{"formula": "tungsten phosphide (WP)", "sg": "P-6m2, no. 187", "xc": "DFT (r2SCAN)", "remark": "without LO-TO splitting", "highest Γ-point phonon frequency [cm-1]": 404}
{"formula": "CIn", "sg": "Fm-3m, no. 225", "xc": "optB88-vdW", "remark": "without LO-TO splitting", "highest Γ-point phonon frequency [cm-1]": 323}